Formula; Case; Functional; Remark; Result
EtSH adsorbed on β-Si3N4(0001) with 6.0 Si-H and 6.0 NH per nm²; undissociated, 0.67 molecules/nm²; rev-vdW-DF2//r²SCAN+rVV10; not checked against measurements; adsorption energy, negative when adsorption is favourable -0.42 eV
AlH(CH3)2 adsorbed on Al-terminated RuAl(100) precovered with 5.6 Cl per nm²; 1.07 nm² cell; rev-vdW-DF2; "this method missed its lab check on clean surfaces; the search may have missed a lower arrangement of the layer"; "surface binding energy of the adsorbate, E_b (negative if bound) -2.33 eV; change in adsorption energy relative to the clean surface (positive = weaker binding) -0.33 eV"
SF6 adsorbed on a free monolayer of WS2; coverage 0.72 per nm², intact; RPBE-D3//r²SCAN+rVV10; not checked against measurements; adsorption energy, negative when adsorption is favourable -0.21 eV
N2H4 on Cl/Mo(110) at an Cl precoverage of 5.3 atoms/nm²; in-plane cell area 1.12 nm²; RPBE//rev-vdW-DF2; the same calculation in rev-vdW-DF2 missed its lab check on clean surfaces; "surface binding energy of the adsorbate, E_b (negative if bound) -0.49 eV; change in adsorption energy relative to the clean surface (positive = weaker binding) 0.42 eV"
atomic N adsorbed on Si(100)-(2×1), with one Br on each dimer atom; 0.85 adsorbates per nm²; rev-vdW-DF2//r²SCAN+rVV10; "not checked against measurements; distant slab atoms move, so it may depend on the cell's size; a bond of the surface opens"; "adsorption energy, negative when adsorption is favourable -4.93 eV; adsorption energy E_ads, with ½ E(N2) as the adsorbate reference 0.23 eV"
I atom on hexafluoroacetylacetonate-precovered Ir(111), 1.9 hfac per nm²; 1.61 nm² cell, hfac: hexafluoroacetylacetonate; RPBE//rev-vdW-DF2; the same calculation in rev-vdW-DF2 missed its lab check on clean surfaces; surface binding energy of the adsorbate, E_b (negative if bound) -2.05 eV
Co(iPr-dad)2 adsorbed on Co/Si-terminated CoSi(100) precovered with 2.6 CH3 per nm²; 1.56 nm² cell, iPr-dad: 1,4-diisopropyl-1,4-diazabutadiene; RPBE//rev-vdW-DF2; "the same calculation in rev-vdW-DF2 missed its lab check on clean surfaces; the program warned about an electronic state"; "surface binding energy of the adsorbate, E_b (negative if bound) 0.98 eV; change in adsorption energy relative to the clean surface (positive = weaker binding) 0.22 eV"
RuCp2 adsorbed on graphite(0001); undissociated, 0.77 molecules/nm²; r²SCAN+rVV10; not checked against measurements; adsorption energy, negative when adsorption is favourable -0.55 eV
cyclo[CH2CH2CH2CH2CH2CH2](ads) on Ti5Si3(0001), Si/Ti-terminated; -; r²SCAN+rVV10//rev-vdW-DF2; "the same calculation in rev-vdW-DF2 missed its lab check; run without spin, with rev-vdW-DF2's change with spin added; the program warned about an electronic state"; "surface binding energy of the adsorbate, E_b (negative if bound) -0.72 eV; formation energy (reference species: CH4(g), H2(g)) 3.62 eV"
SiH2Cl2 adsorbed on Si-terminated NiSi2(111) precovered with 8.7 Cl per nm²; in-plane cell area 1.15 nm²; rev-vdW-DF2; "this method missed its lab check on clean surfaces; the surface itself rearranges"; "surface binding energy of the adsorbate, E_b (negative if bound) -0.25 eV; change in adsorption energy relative to the clean surface (positive = weaker binding) 0.11 eV"
Zr(NMe2)4 adsorbed on α-cristobalite SiO2(101) with 4.9 F per nm²; undissociated, 0.61 molecules/nm²; r²SCAN+rVV10; "not checked against measurements; at best metastable, as a reacted form is lower in r2SCAN+rVV10"; adsorption energy, negative when adsorption is favourable -0.94 eV
SiH3(NMe2) adsorbed on TiN(111), with a full layer of F in the places of the next N; coverage 1.08 per nm², intact; vdW-DF2; "not checked against measurements; an idealized termination"; adsorption energy, negative when adsorption is favourable -0.42 eV